When a Zn atom (bonded to 4 O; 2.72 Å from the defect) at interstitial H (charge -1; as H on metal; nearest metals Zn at 1.6 Å, Zn at 1.7 Å, Zn at 2.0 Å, Zn at 2.7 Å and Zn at 3.4 Å) in gallium zinc oxide (amorphous, 1 Ga per 2 Zn) is calculated with HSE06 on r2SCAN geometries (remark: such values missed their lab check; a learned potential made the glass; usually not the lowest form at this charge), the zinc-67 quadrupolar coupling C_Q is -34.7 MHz. We ran r2SCAN-D4//ωB97X-D3(BJ) on the gas-phase ligand exchange Hf(N(CH3)2)3Cp + Al(CH3)3 → Hf(N(CH3)2)2(CH3)Cp + Al(N(CH3)2)(CH3)2 (remark: not checked against measurements; the saddle lies below the separated products; part of the path wasn't followed, so the barrier may be higher) and found that its relative enthalpy ΔH of the singlet TS at 298 K (separated reactants as zero) is -15.8 kJ/mol. When the aqueous cleavage of the Si-N bond of Si(NHSiH3)F2-NHSiH3 (a cluster model of silicon nitride) by F⁻ (3 further explicit waters, etchant at 1 mol/L, an alternative to the lowest path found, associative path) is calculated with r2SCAN-D4/SMD//B3LYP-D4 (remark: this method missed its lab check; ωB97M-V's Si-N barriers are far below those from measured etch rates), the ΔG‡(25 °C, largest rise from reactants or any earlier minimum) is 60.4 kJ/mol. We ran optB86b-vdW on r2SCAN geometries on vacancy-mediated migration of tantalum in Pd$_{2}$Si [P-62m] (substituting for Pd, as a complex with a vacant Pd site) (remark: not checked against measurements; activation energies built on it missed their lab check) and found that its diffusion barrier along [001] is 1.60 eV, its upper bound on the barrier to 3D long-range migration, E$_{m}$ is 1.86 eV and its energy of the highest solute–vacancy exchange transition state above the lowest-energy solute–vacancy pair is 1.56 eV. When an interstitial copper atom paired with silicon at the hafnium position (Cu$_{i}$–Si$_{Hf}$) in m-HfO$_{2}$ (q = +2, point group C1) is calculated with HSE06 at r2SCAN's lattice, the shortest Si–O bond length at the defect is 1.654 Å. When the reaction Rh(EtCp)(chd)* → Rh(cyclo[C(CHCH3)CHCHCHCH])(chd)* + H* on Rh(211) precovered with 1.1 (EtCp) per nm² (1.78 nm² cell, chd: 1,3-cyclohexadiene) is calculated with RPBE//rev-vdW-DF2 (remark: DFT didn't follow the whole path; it binds differently on the clean surface), the transition-state energy relative to that on the clean surface, both referenced to the gas phase is 0.47 eV. We ran HSE06 (relaxed in HSE06) + transition-state theory with r2SCAN prefactors on missing oxygen atom in amorphous Ga-Zn oxide with an Ga-to-Zn atomic ratio of 2:1 (mean across sites) (remark: a learned potential made the glass; not checked against measurements) and found that its log10(k/s⁻¹) for the lowest-barrier vacancy jump at 100 °C, q = +2 is 2.8. We ran BEEF-vdW on rescaled rev-vdW-DF2 geometries on Hf substituting for one Si atom at a depth of 2.1 Å in Sc-terminated ScSi(010) (lattice parameters c < a < b, Hf relaxed off-site) (remark: the same calculation in rev-vdW-DF2 missed its lab check on pure metals; a host atom moved far off its site) and found that its E$_{sub}$ (Hf replacing Si, solid Hf and Si as references) is 3.12 eV. When the band of the rock of NH2 bonded to Si (the higher in wavenumber of 2 such; 2 modes per cell) at the reacting site after the step N-H* + HfCl4 → N-HfCl3* + HCl on β-Si$_{3}$N$_{4}$(10-10) functionalized with NH$_{2}$ at 4.5/nm² and NH at 4.5/nm² (supercell cross-section 1.3 nm²) is calculated with PBEsol (remark: not checked against measurements; the product may have lower forms), the surface-normal component of the infrared intensity per cell is 0.8 km/mol. When germanium at the silicon position paired with gallium at the silicon position (GeSi–GaSi) in α-quartz O$_{2}$Si (charge +1, spin 1, about C1 symmetry, nucleus: O with 1 Si at 1.61 Å and 1 Ga at 1.74 Å, 2.82 Å from the atom with the most spin) is calculated with HSE06, the principal component of A(¹⁷O) with the smallest absolute value is 3.62 MHz, the intermediate-magnitude principal value of the ¹⁷O hyperfine tensor is -3.65 MHz, the oxygen-17 hyperfine interaction tensor eigenvalue farthest from zero is -10.8 MHz and the core-polarization contribution to the ¹⁷O isotropic hyperfine coupling constant is 5.75 MHz. We ran r2SCAN+rVV10 on the reaction P-O + H2S → P-SH + H-O of one molecule with one P-O bond in Si$_{28}$B$_{6}$P$_{4}$O$_{75}$ model of BPSG with three B and two P for every 14 Si (at one 1.57 Å bond picked as typical, with the attacked P bonded to 4 O, and the leaving O to 1 P and 1 Si at an angle of 123° to the bond, before the molecule comes) (remark: the glass is a bond-switching model) and found that its QTAIM charge of the attacked P center is 3.77 e and its partial charge (Bader) on the leaving O is -1.59 e. When the dissociation of adsorbed O$_{3}$ to adsorbed O$_{2}$ and O on Ir(111) with 1.9 preadsorbed acetylacetonate ligands per nm² (1.61 nm² cell, acac: acetylacetonate) is calculated with optB88-vdW//rev-vdW-DF2 (remark: the same calculation in rev-vdW-DF2 missed its lab check on clean surfaces' barriers; no saddle was found on the path), the E$_{max}$(proposed path) − E(gas-phase reactant) is -2.98 eV. When wurtzite ZnO with Sc on 12.5% of the cation sites and compensating vacancies on 6.25% of the cation sites (stress-free, one quasi-random Zn39Sc6O48 cell) is calculated with PBEsol (remark: not checked against measurements), the static dielectric constant perpendicular to c at fixed strain is 9.43 and the static dielectric constant along c at fixed strain is 12.00. When a Zn atom (neighbours O at 1.84, 1.88 and 1.89 Å; nearest metal Zn at 2.94 Å; 2.34 Å from the defect) at an O vacancy (charge +2; the missing O was bonded to 1 In and 3 Zn; nearest metals Zn at 2.2 Å, In at 2.3 Å, Zn at 2.3 Å, Zn at 2.9 Å and Zn at 3.7 Å) in amorphous InGaZnO_x (In/Ga/Zn molar ratio 5/1/6) is calculated with HSE06 on r2SCAN geometries (remark: such values missed their lab check; a learned potential made the glass; includes a lasting rearrangement of the glass), the zinc-67 quadrupolar coupling C_Q is 57.5 MHz and the asymmetry parameter of the nuclear quadrupole interaction is 0.06. We ran PBEsol ΔSCF on r2SCAN+rVV10 geometries on an N atom (in C4H10N; bonded to 2 C, and to Si of the surface) of reacted SiH2(NEt2)2 (split into C4H12NSi (on Si) and C4H10N (on Si)) on bare Si(100), with buckled dimers (p(2×2)) (coverage 0.42 per nm²) (remark: its lab check passed, but had no case like this; other products may be lower) and found that its E$_{B}$(N 1s) (adsorbate-free surface E$_{vac}$ = 0, calibrated to one experimental line) is 402.97 eV. We ran r²SCAN on vacancy-mediated migration of tin in AlOs [Pm-3m] (substituting for Al, as a complex with a vacant Al site) (remark: this method missed its lab check; an upper bound) and found that its activation energy for diffusion with a frozen-in vacancy concentration is 3.79 eV. We ran LAK on r2SCAN geometries on CdTe (F-43m) with Cu on 3.12% of the Cd sites (4.5×10²⁰ cm⁻³) (periodic array of neutral dopants, at the undoped r2SCAN+rVV10 lattice, no spin-orbit coupling) (remark: not checked against measurements; the mass is rough, as the band is strongly mixed) and found that its band velocity at the Fermi surface normalized to the undoped band's (corrected for the dopant array's band folding) is 0.90. When interstitial C in gamma-InSe [R3m] is calculated with HSE06 (remark: a lower state may be missing; this method missed its lab check), the acceptor ionization energy (0/−) is 0.61 eV and the (0/−) acceptor level below the conduction band is 0.53 eV. When a Cl atom (in Cl2Si; bonded to Si; one of 2 alike) of the adsorbed product of the step O-H* + O-SiCl3* → (O)2SiCl2* + HCl (earlier: SiCl4 binds at O-H and loses Cl as HCl) on amorphous InGaZnO$_{4}$ with a surface OH density of 6.9 nm⁻² (θ = 0.86 nm⁻²) is calculated with r2SCAN ΔSCF on r2SCAN+rVV10 geometries (remark: not checked against measurements; one small patch, and a learned potential made the glass; the surface is metastable, as it has a lower form; the product may have lower forms), the Cl 2p3/2 binding energy shift relative to Cl bonded to Si in gas-phase SiCl$_{4}$ is -1.88 eV, the initial-state contribution to the Cl 2p3/2 core-level shift relative to Cl bonded to Si in gas-phase SiCl$_{4}$ is -1.06 eV and the Cl 2p3/2 core-level shift minus its initial-state part, relative to Cl bonded to Si in gas-phase SiCl$_{4}$ is -0.82 eV. When RhF$_{6}$/RhSi(011) (MnP-type, b < a < c setting, Si-terminated) with 10.1 F/nm² preadsorbed (cell cross-section 1.58 nm^2) is calculated with rev-vdW-DF2 (remark: this method missed its lab check on clean surfaces; the surface itself rearranges; it may split as it lands; the layer has a lower arrangement that the search missed; may include a further rebuilding of the surface), the E$_{ads}$ (negative if bound) is -5.43 eV. When an added hydrogen atom in amorphous W$_{64}$B$_{20}$N$_{16}$ (in one cell, at the highest saddle of the easiest endless path, with nearby atoms W 1.86, B 1.93, W 1.94, W 2.22, W 2.35 Å away, without zero-point energy) is calculated with RPBE on rescaled r2SCAN geometries (remark: not checked against measurements; for H in metallic glasses such barriers are mostly above the measured ones; a learned potential made the glass), the activation energy for permeation per atom relative to H$_{2}$ gas is 0.85 eV and the E$_{a}$ for diffusion is 0.81 eV. When In-doped Si (Fd-3m, 3.9×10²⁰ cm⁻³, 0.781 at.% substitutional In) (periodic charge-neutral doping, pristine r2SCAN lattice constants, SOC not included) is calculated with HSE06 on r2SCAN geometries (remark: not checked against measurements; the mass is rough, as the band is strongly mixed), the band velocity at the Fermi surface normalized to the undoped band's (corrected for the dopant array's band folding) is 0.89. We ran RPBE on rescaled r2SCAN geometries on S trapped at a vacancy of Mo in MoSi2 [I4/mmm] (remark: not checked against measurements) and found that its log₁₀ c$_{v}$ for 50% S trapping at 100 °C (c$_{v}$ in vacancies per host atom) is -62.1, its log₁₀ c$_{v}$ for 50% S trapping at 400 °C (c$_{v}$ in vacancies per host atom) is -34.6 and its log₁₀ c$_{v}$ for 50% S trapping at 800 °C (c$_{v}$ in vacancies per host atom) is -21.9. We ran PBEsol on rescaled r2SCAN geometries on B trapped at a vacancy of Ti in Ti2CN [I41/amd] (remark: not checked against measurements) and found that its log₁₀ c$_{v}$ for 50% B trapping at 100 °C (c$_{v}$ in vacancies per host atom) is -58.7, its log₁₀ c$_{v}$ for 50% B trapping at 400 °C (c$_{v}$ in vacancies per host atom) is -32.8 and its log₁₀ c$_{v}$ for 50% B trapping at 800 °C (c$_{v}$ in vacancies per host atom) is -20.7. We ran r2SCAN+rVV10 on the reaction SiH3CH3(g) + H* → SiH2CH3* + H2(g) (exchange with a surface group; the two bonds swap partners) at a surface Ge atom on H/Ge(111) (periodic surface cell, 1.25 nm²) (remark: not checked against measurements) and found that its activation energy with respect to the adsorbed reactant is 2.25 eV, its transition state energy with respect to the isolated reactants is 2.08 eV, its E$_{a}$,rev (from adsorbed products) is 2.45 eV and its energetic span δE, max(E$_{j}$ − E$_{i}$) with state j after state i, desorption included is 2.25 eV. We ran r2SCAN ΔSCF on a Si atom (bonded to 4 O at 1.57 to 1.67 Å; 3.0 Å from the defect's centre; 4.5 Å into the amorphous SiO2 from the electrode's outer plane) at Mg on Si's site (3.2 Å into the amorphous SiO2 from the electrode's outer plane) in a stack of amorphous SiO2 between Mo(110) electrodes with 1.8 more O per nm² (remark: atoms' shifts narrowly missed their lab check; one small model of the interface; the stack has a lower, rebuilt form; includes a wider rearrangement of the stack; the frozen core made Si's shifts 12% too large in test molecules) and found that its ΔE$_{B}$(Si 2p) relative to the same atom in the defect-free system is -0.60 eV. When randomly placed F atoms on Ru sites in RuAl [Pm-3m] (11.8 per 100 lattice sites, or 24% of the Ru sites) is calculated with PBEsol (remark: the lattice partly rebuilt itself on relaxing), the typical F–F nearest-neighbor distance is 2.36 Å, the typical interatomic distance from fluorine to the closest ruthenium atom is 2.43 Å, the typical interatomic distance from fluorine to the closest aluminum atom is 1.88 Å, the typical Ru–Ru nearest-neighbor distance is 2.91 Å, the typical interatomic distance from ruthenium to the closest aluminum atom is 2.51 Å and the typical Al–Al nearest-neighbor distance is 2.87 Å. When a shorted FeCAP made of (111)-oriented Pca21 ZrO$_{2}$ and Ru(0001) electrodes (6 cation planes thick, hcp Ru strained to fit the film, abrupt single-domain model, polarization counted from cubic fluorite, with 1/2 O added for each outermost cation at its top interface) is calculated with RPBE on r2SCAN+rVV10 geometries (remark: not checked against measurements; such voltages were far off in lab checks, mostly with the wrong sign), the built-in potential at zero displacement field (top minus bottom electron barrier) is 0.30 V. When In-site-doped InSb (F-43m) with 9.0×10²⁰ Cd atoms per cm³ (6.25% of that sublattice) (ordered doping with neutral centers, lattice parameters constrained to undoped r2SCAN+rVV10 values, excluding spin-orbit coupling) is calculated with HSE06 on r2SCAN geometries (remark: not checked against measurements), the Fermi energy measured down from the top of the valence band in the dopant-free host with as many holes and a uniform neutralizing background is 0.316 eV. When the reaction Si-O + H2S → Si-SH + H-O of one molecule with one Si-O bond in a-SiOCN containing 11 at.% H (Si$_{40}$O$_{40}$N$_{18}$C$_{10}$H$_{14}$ cell) (at a representative 1.66 Å Si–O bond, attacked Si coordinated by 2 O, 1 N and 1 C, leaving O by 2 Si, Si–O–Si angle 120°) is calculated with r2SCAN on r2SCAN+rVV10 geometries (remark: the same calculation in r2SCAN+rVV10 missed its lab check on reaction energies; the glass is a bond-switching model; the attacked bond doesn't fully break), the product-state energy with the free molecule plus empty glass as the zero of energy (negative = more stable) is 2.72 eV. We ran ωB97X-D3(BJ) on the insertion MoO$_{2}$Cl$_{2}$(g) + GeH$_{2}$(g) → MoO$_{2}$(GeH$_{2}$Cl)Cl(g) and found that its ΔS$_{TS}$ (298 K, 1 bar, singlet, step 2 of 2, vs. separated reactants) is -160.9 J/(mol K) and its zero-point energy contribution to the transition-state enthalpy relative to the separated reactants (singlet pathway, step 2 of 2) is 13.2 kJ/mol. We ran r2SCAN ΔSCF on r2SCAN+rVV10 geometries on a surface Ti atom (bonded to 5 O, and to O of the adsorbate; 1.5 Å below the adsorbate-free surface's top heavy atom) beside the adsorbed product of the step O-TiBr3* + H2O → O-TiBr2(OH)* + HBr (earlier: TiBr4 binds at O-H and loses Br as HBr) on hydroxylated anatase TiO2(001), with 4.7 terminal OH per nm² (coverage 0.78 per nm²) (remark: its lab check passed, but had no case like this; the real surface's full reconstruction is left out; its calibration, in a metal, may not carry over; the product may have lower forms; less sure, as electrons probably drifted into a level that the hole pulls down; less sure for a transition metal in a compound) and found that its E$_{B}$(Ti 2p3/2) (adsorbate-free surface E$_{vac}$ = 0, calibrated to one experimental line) is 463.57 eV.